Computed values

Calculations on Ag2Br3Cl [Pm] with r2SCAN+rVV10 yield an average QTAIM charge of Ag of 0.68 e, an average QTAIM charge of Br of -0.30 e and an average QTAIM charge of Cl of -0.46 e.
Calculations on Ti3Nb2Ir [Cmmm] with DFT-r2SCAN yield an imaginary part of the interband dielectric function at 3 eV of 18 and an imaginary part of the interband dielectric function at 5 eV of 11.
With r2SCAN+rVV10, we obtain for CuGa2Cl8 (copper(II) tetrachlorogallate) [P21/c] a net magnetic moment μ of 0.09 μB per atom.
With r2SCAN+rVV10, we obtain for ZnBaSbI [R-3m] a nearest-neighbour Zn–Sb distance of 2.76 Å and a nearest-neighbour Ba–I distance of 3.38 Å.
Calculations on SnInAgSe3 [Cmcm] with DFT-HSE06 yield a calculated bandgap of 1.09 eV.
With DFT-r2SCAN, we obtain for Ti5GeSb2 [I4/mcm] a density of states at the Fermi energy including spin-orbit interaction of 0.80 per eV per atom.
Calculations on La6As2PS3 [C2/m] with r2SCAN+rVV10 yield a colour parameter L* of 55, an a* of -9, a b* (CIELAB color) of -8 and a CIE 1976 a,b chroma of 12.
Calculations on Ni2Ag2SbO6 [C2/m] with r2SCAN+U yield an Ag 4d orbital occupancy per atom of 9.7, a DOS-weighted average of E − EF over occupied Ag 4d states of -2.98 eV, a Ni 3d orbital occupancy per atom of 8.2, a DOS-weighted average of E − EF over occupied Ni 3d states of -3.04 eV, a Sb 5s orbital occupancy per atom of 0.7 and a DOS-weighted average of E − EF over occupied Sb 5s states of -8.54 eV.